* an adlayer of OH on Al/Cu-terminated η2-CuAl(001) (axes b < c < a), 1.23 nm² cell: r2SCAN+rVV10//rev-vdW-DF2 (remark: not checked against measurements; the surface itself rearranges; may be far too high, as forms that rebuild the surface were set aside) mean formation energy per adsorbate (10.6 per nm², against H2O(g) and H2(g)) -1.44 eV
* an adlayer of atomic P on Al-terminated NiAl(100), 1.0 nm² cell: rev-vdW-DF2 (remark: not checked against measurements; at best metastable in rev-vdW-DF2) mean formation energy per adsorbate (16.1 per nm², against PH3(g) and H2(g)) -0.51 eV